The (10-10) surface of FeNi2 in P-62m (17.6 Å film) was studied in MS-PBEl, where its net magnetic moment equals 1.39 μB/atom.
Co$_{3}$Fe$_{3}$Ni(1 1 0) in I4mm (8.7 Å film) was studied in DFT (r2SCAN), where its net magnetic moment equals 2.14 μB/atom.
Cu$_{2}$GaMn in Fm$\bar{3}$m was studied in DFT-PBEsol, where its net magnetic moment equals 0.88 μB/atom.
BFeSr(1 0 0) in P4/nmm (5.5 Å film) was studied in HSEsol, where its net magnetic moment equals 0.61 μB/atom.
Within DFT (LDA), IrNi$_{5}$ in Amm2 is found to have a net magnetic moment of 0.60 μB/atom.
Within DFT-PBEsol, a (001)-oriented film of Al$_{2}$Cr (about 12 Å thick, with Mg for the outermost Al) is found to have a net magnetic moment of 0.82 μB/atom.
The (010) surface of DyNbO4 in C2/c (5.5 Å film) was studied in DFT (r2SCAN), where its net magnetic moment equals 0.83 μB/atom.
Within DFT (LDA), B$_{2}$Fe$_{2}$Pd in P4/mbm is found to have a net magnetic moment of 0.75 μB/atom.
Co2Pt3Cu in P4/mmm was studied in HSE12, where its net magnetic moment equals 0.91 μB/atom.
Within r2SCAN+rVV10, ClHNiO(11$\bar{2}$0) in P6$_{3}$mc (5.0 Å film) is found to have a net magnetic moment of 0.50 μB/atom.
Within DFT-PBEsol, Fe$_{5}$NiPdPt$_{3}$ in P4mm is found to have a net magnetic moment of 1.61 μB/atom.
The (11-20) surface of Mn2AuN in R-3m (7.2 Å film) was studied in hybrid DFT (HSE06), where its net magnetic moment equals 1.83 μB/atom.